Computed values

formula; symmetry; functional; formation energy [eV atom⁻¹]
Cd6Se2Te3S; C2; r2SCAN; -0.52